compound	space group	functional	computed VBM–CBM gap [eV]
Ba2WO3F4	Cc	GW (G₀W₀@r2SCAN)	6.28